First-principles data

compound	symmetry	method	remark	alloy formation enthalpy from the I-42m parent compounds FeIn2Se4 and FeGa2Se4 [meV atom⁻¹]
Fe2InGa3Se8	C2	r2SCAN	doubtful: it includes the strain energy of another functional's geometry	4.062